Compound & Case & Theory & Remark & Calculated bandgap (counting any defect levels) [eV] \\
\hline
layered hexagonal (held flat) Al0.75Sc0.25N with O on 6.25% of the anion sites and compensating vacancies on 2.08% of the cation sites & clamped to the wurtzite phase's (0001) plane at +1% biaxial strain, one quasi-random Al35Sc12N45O3 cell & r2SCAN meta-GGA & the same calculation in HSE06 missed its lab check & 2.3 \\